When orthorhombic SnGe2SeTe2 [Immm, no. 71] is calculated with PET-OMat-S (machine-learned potential), the lowest zone-centre optic mode frequency (negative when imaginary) is -90.67 cm^-1.
We ran PET-MAD-S 1.6 (machine-learned potential) on rhombohedral Sc2AlSe [R3m, no. 160] and found that its lowest zone-centre optic mode frequency (negative when imaginary) is 145.9 cm^-1.